formula	system	functional	remark	result
a shorted capacitor of tetragonal (P4mm) BaTiO3 (001) between Pt(001) electrodes	17 cation planes thick, ending in TiO2, fcc Pt strained to fit the film, abrupt single-domain model	PBEsol with a finer k-mesh on r2SCAN+rVV10 geometries	the same calculation in HSE06 missed its lab check; carriers spilled into the film in r2SCAN+rVV10, so barriers and fields reflect a pinned band edge, not the interface	electron barrier (interface that the polarization points away from) 0.24 eV; electron barrier (interface that the polarization points toward) -0.21 eV; hole barrier (interface that the polarization points away from) 1.57 eV; hole barrier (interface that the polarization points toward) 2.02 eV
TiN(111), with a full layer of O in the places of the next N, after adsorbing 3.2 F per nm²	reaction 1/2 F2(g) → F(surface), 0.93 nm² cell	rev-vdW-DF2//r2SCAN+rVV10	not checked against measurements; a rebuilt layer, which a real surface needn't reach	mean reaction energy (from zero up to this coverage) -3.92 eV
hydroxylated monoclinic HfO2(-111), with 2.3 terminal OH and 2.3 bridging OH per nm²	surface Hf atom (bonded to 6 O, and to O of the adsorbate; 1.6 Å below the adsorbate-free surface's top heavy atom) beside intact adsorbed SiMe3(OMe), coverage 0.76 per nm²	PBEsol ΔSCF on r2SCAN+rVV10 geometries	its lab check passed, but had no case like this; at best metastable, as a reacted form is lower; less sure for a transition metal in a compound	core-level Hf 4f7/2 binding-energy shift (relative to the substrate's own line) 0.25 eV
amorphous InGaZnO4 with a low mass density of 5.53 g cm⁻³	O atom (bonded to 1 Ga and 2 Zn; 3.09 Å from the defect) at interstitial H (charge -1; as H on metal; nearest metals Ga at 1.7 Å, Zn at 1.8 Å, Zn at 2.1 Å, Zn at 3.3 Å and Ga at 3.7 Å)	LAK on r2SCAN geometries	such values missed their lab check; a learned potential made the glass; usually not the lowest form at this charge; includes a lasting rearrangement of the glass	quadrupole coupling C_Q of ¹⁷O 4.40 MHz